Task: estimate the DFT (r2SCAN) result for monoclinic scandium hafnium nitride (Sc2Hf2N3) (C2/m).
Answer: lowest plasmon energy ħω_pl 15.84 eV

Q: What does r²SCAN+SOC give for Ru2Si3 (Pbcn) (remark: The undoped crystal's own electrons and holes change the coefficient by 10 μV/K or more up to 10¹⁸ per cm³ at 900 K, and the second set's often at heavier doping and lower temperature too. Those values hang on the gap, and on giving electrons and holes the same relaxation time. HSE06 gives these bands a gap of 1.08 eV)?
A: The Seebeck coefficient along a at zero doping and T = 300 K is 876 uV/K and the Seebeck coefficient along b at zero doping and T = 300 K is 1020 uV/K.

Q: What does r²SCAN with HSE06 band edges give for the Ge vacancy in cubic In2Ge2O7 (Fd-3m)?
A: The number of unpaired electrons in the +4 charge state is 2.

Q: What does r²SCAN+rVV10 give for monoclinic magnesium iridium chloride (MgIrCl6) (C2)?
A: The absolute local spin moment on Ir including SOC is 0.11 Bohr magnetons and the net spin magnetisation including spin-orbit coupling is 0.22 μB per formula unit.

Q: What does HSE06+SOC give for tetragonal SrAgTeF (P4/nmm)?
A: The intrinsic thermopower at 900 K is -502 uV/K.

Task: estimate the r²SCAN with HSE06 band edges result for a Sb-on-Sn substitution in rhombohedral calcium tin fluoride (CaSnF6) (R-3) (growth conditions most conducive to defect formation).
Answer: midgap formation energy -0.40 eV

Q: What does DFT (r2SCAN) give for the 197Au Mössbauer resonance in monoclinic V-Pd-Au compound VPdAu (C2/c)?
A: The quadrupole splitting ΔE_Q of Au is -0.37 mm/s, the EFG V_zz (Au) is -3.36 ×10²¹ V/m² and the asymmetry parameter of the electric field gradient at Au is 0.47.

Task: estimate the r²SCAN+U shifted to the HSE06 gap result for tetragonal tantalum tungsten oxide (Ta2WO6) (P4_2/mnm).
Answer: photon energy hν at the 10 per micron onset of direct absorption 1.95 eV and α at 589 nm (direct transitions only) 28 per μm

Q: What does DFT (r2SCAN) give for orthorhombic La-Al compound LaAl2 (Imma)?
A: The EFG V_zz (La) is 2.15 ×10²¹ V/m², the asymmetry parameter of the electric field gradient at La is 0.24, the absolute value of eQV_zz/h at the lanthanum nucleus is 10.7 MHz and the highest La NQR frequency is 2.28 MHz.

Task: estimate the DFT (r2SCAN) result for NdHg2 (P6/mmm).
Answer: EFG V_zz (Hg) 32.5 ×10²¹ V/m², asymmetry parameter of the electric field gradient at Hg 0.00, absolute value of eQV_zz/h at the mercury nucleus 304 MHz and highest Hg NQR frequency 152 MHz

Q: What does r²SCAN+SOC give for orthorhombic La-Co-Ni compound LaCoNi (Imma)?
A: The magnetocrystalline anisotropy coefficient is 0.35 MJ/m³ and the magneto-crystalline anisotropy energy E_MCA is 0.11 meV per magnetic atom.

Q: What does G0W0@r²SCAN, plus r²SCAN's shift by spin-orbit coupling give for tetragonal PbTiO3 (P4mm) (at the r²SCAN equilibrium geometry)?
A: The calculated bandgap is 3.33 eV.